Calculated properties

When W-for-Si substitution near the SiO2/Si3N4 interface (a-SiO2 side, 1.2 Å from interface 2, local coordination 1 N + 3 O) is calculated with TASK (remark: one site in one model; includes a wider rearrangement of the stack; the same calculation in HSE06 missed its lab check), the defect effective U parameter centered on charge state 0 is 2.11 eV.
We ran r2SCAN on (V_O + H) near the interface of cation-terminated In0.5Ga0.5As(001) with overlying Al2O3 (In0.5Ga0.5As side, 0.1 Å from interface 1, i.e. the upper (001) face of In0.5Ga0.5As with cation termination meeting Al2O3) (remark: one site in one model; shallow levels aren't counted; the passivant doesn't stay bonded at the defect) and found that its stable charge from the valence band maximum to the conduction band minimum of In0.5Ga0.5As is 1 e.
We ran PBEsol ΔSCF on r²SCAN+rVV10 geometries on a surface Al atom (bonded to 3 O, and to F of the adsorbate; 0.2 Å above the adsorbate-free surface's top heavy atom) beside intact adsorbed CH3F on bare α-Al2O3(0001) (coverage 0.73 per nm²) (remark: its lab check passed, but had no case like this) and found that its XPS chemical shift of Al 2p3/2 from the substrate component is 0.33 eV.
We ran r2SCAN on an isolated 1.24 nm thick (111) slab of TiSi2 (#70) (a < b < c setting, 20 atomic layers, Si-terminated on both faces with the cut 0.28 Å above the next Si layer, ordered O adlayer of 4.4 atoms/nm² on the top face, 300 K, current along [1-10], projected onto atomic spheres) (remark: partly reconstructed from the ideal cut) and found that its ballistic conductance projected onto layer 6 from the top (Si), normalised to the total is 1.4 %, its ballistic conductance projected onto layer 7 from the top (Si), normalised to the total is 1.1 %, its ballistic conductance projected onto layer 8 from the top (Si), normalised to the total is 1.3 %, its ballistic conductance projected onto layer 9 from the top (Si), normalised to the total is 1.1 %, its ballistic conductance projected onto layer 10 from the top (Ti), normalised to the total is 10.4 % and its ballistic conductance projected onto layer 11 from the top (Ti), normalised to the total is 11.2 %.
We ran ωB97M-V/SMD//B3LYP-D4 on the Ge–N bond-breaking step in wet etching of surface-oxidized germanium nitride by aqueous H2O2 (GeF3-NH2 cluster, no O–O scission) (extra explicit waters: 3, etchant: 1 M, mechanism: associative) (remark: this method missed its lab check; the change with temperature is unreliable) and found that its effective activation Gibbs energy at 80 °C (maximum rise above the lowest preceding minimum, reactants included) is 86.5 kJ mol⁻¹ and its log10 of the per-bond transition state theory rate in s⁻¹ at 80 °C in 1 M etchant is 0.1.
We ran r2SCAN on a Zn atom (neighbours O at 1.90, 1.91 and 1.96 Å; H at 1.71 Å; nearest metal Zn at 2.88 Å; 1.71 Å from the defect) at an O vacancy holding one H (charge -1; as H on metal; the missing O was bonded to 3 In and 2 Zn; nearest metals In at 1.8 Å, Zn at 2.1 Å, In at 2.3 Å, In at 2.8 Å and Zn at 2.9 Å) in amorphous In-Zn oxide (In:Zn = 1:2) (remark: not checked against measurements; a learned potential made the glass; it may ionize in a larger cell; metals trap two of the electrons, and in HSE06 such forms are almost never as stable as charge +1; without the cell's charged background, about 0.2 eV higher per unit of positive charge; with the core hole its sign may differ) and found that its initial-state contribution to the Zn 1s binding energy shift from the average over Zn atoms in the defect-free film is 0.65 eV and its Zn 1s BE shift (initial state only, same atom, defective minus pristine) is 0.60 eV.
We ran r2SCAN on Al on Zr's site next to C on O's site in monoclinic ZrO2 (P21/c) (charge +1, at a 3-fold site of O, C1 symmetry, atom: the defect's C, with 2 O, 1 Al and 1 Zr as neighbours) and found that its single-atom spring constant k_max along the stiffest direction with all other atoms clamped is 33.2 eV/Å², its second-largest eigenvalue of the single-atom Hessian (all other atoms frozen) is 19.2 eV/Å² and its smallest eigenvalue of the on-site force-constant matrix with all other atoms held fixed is 12.8 eV/Å².
When a Ta-on-Ga substitution (Ta_Ga) in wurtzite GaN (charge +1, spin 1/2, about Cs symmetry, nucleus: Ta with 4 N at 1.98 to 2.05 Å, part of the defect and with the most spin) is calculated with HSE06, the spin-up minus spin-down electron count in the atom's Voronoi cell is 0.689 electrons, the Ns↑ − Ns↓ in the atom's PAW sphere is 0.122 electrons and the d-orbital spin population in the atom's PAW sphere is 0.657 electrons.
We ran r²SCAN molecular dynamics on the recoil ejection of Br from the surface of initially bare Cu(110), then modified (added Br: 5.6 per nm²) (kick along the outward normal to the Br atom, which has 2 Br-Cu bonds to the surface and is outermost, 0.72 nm² cell at 0 K, one trajectory after a recoil of 3.989 eV) and found that its restoring force F acting on the recoiling Br atom at 17.16 fs is 1.97 eV/Å, its restoring force F acting on the recoiling Br atom at 37.75 fs is 1.80 eV/Å, its restoring force F acting on the recoiling Br atom at 62.96 fs is 1.22 eV/Å, its restoring force F acting on the recoiling Br atom at 88.48 fs is 0.73 eV/Å and its restoring force F acting on the recoiling Br atom at 123.79 fs is 0.34 eV/Å.
When B on Si's site next to C on Si's site in 3C-SiC (F-43m) (3C polytype, charge 0, spin 1/2, about Cs symmetry) is calculated with DD-PBE0 on HSE06 geometries, the total spin population on the B atoms is 0.03 electrons, the total spin population on the C atoms is 0.91 electrons and the total spin population on the Si atoms is 0.06 electrons.
We ran rev-vdW-DF2 on dissociation of adsorbed HI into H and I on the mixed Al/Rh-terminated (110) surface of RhAl at a precoverage of 4.9 I per nm² (surface cell area 1.01 nm²) (remark: this method missed its lab check on clean surfaces' barriers; an adsorbed state may be short-lived; a lower path, on which other bonds change too, may exist) and found that its forward activation barrier from the adsorbed reactant is 0.36 eV.
We ran rev-vdW-DF2//r²SCAN+rVV10 on Hf(NEtMe)4 adsorbed on bare GaAs(110) (adsorbed as the whole molecule, 0.55 per square nanometre) (remark: the same calculation in r2SCAN+rVV10 missed its lab check) and found that its adsorption energy (negative if bound) is -1.35 eV.
When a Ga atom (bonded to 4 O; 3.64 Å from the defect) at an O vacancy (charge 0; the missing O was bonded to 1 In and 2 Ga; nearest metals In at 1.6 Å, Ga at 1.8 Å, Ga at 2.1 Å, In at 2.9 Å and In at 3.6 Å) in amorphous In-Ga-Zn oxide (In:Ga:Zn = 2:3:1) is calculated with r2SCAN (remark: such values missed their lab check; a learned potential made the glass), the ⁷¹Ga C_Q is -14.7 MHz and the η (EFG) is 0.25.
We ran ωB97M-V/SMD//B3LYP-D4 on the aqueous cleavage of the Si-O bond of Si(CH3)3-OH (a cluster model of a low-k organosilicate) by OH⁻ (extra explicit waters: 3, etchant: 1 M, mechanism: associative) (remark: this method missed its lab check; the change with temperature is unreliable) and found that its effective activation Gibbs energy at 80 °C (maximum rise above the lowest preceding minimum, reactants included) is 86.2 kJ mol⁻¹ and its log10 of the per-bond transition state theory rate in s⁻¹ at 80 °C in 1 M etchant is 0.1.
We ran binary-encounter-Bethe (BEB) theory on G0W0 levels//ωB97X-D3(BJ) on gaseous nBuNH2 (name: butylamine) (remark: not checked against measurements) and found that its E(σ_max) for electron-impact ionization is 74 eV.
We ran PBEsol on the band of the O-H stretch of hydrogen-bonded OH bonded to Hf and Si (one mode per cell) at the reacting site before the step O-HfCl3* + glycol → O-HfCl2(OCH2CH2OH)* + HCl (earlier: HfCl4 binds at O-H and loses Cl as HCl) on (101)-oriented alpha-cristobalite SiO2 with 4.9 Q3 Si-OH surface sites per nm² (cell area 1.6 nm²) (remark: not checked against measurements) and found that its IR intensity per cell with the field normal to the surface is 1.7 km/mol.